{"compound": "layer of adsorbed Br atoms on Si/Ti-terminated C54 TiSi₂(131) (lattice parameters a < b < c)", "system": "slab area 1.11 × 10⁻¹⁴ cm² per cell", "method": "RPBE//rev-vdW-DF2", "remark": "not checked against measurements", "ΔEf per adsorbate at 8.1 nm^-2 vs. Br₂(g), mean [eV]": -1.31, "ΔEf per adsorbate at 9.0 nm^-2 vs. Br₂(g), mean [eV]": -1.10}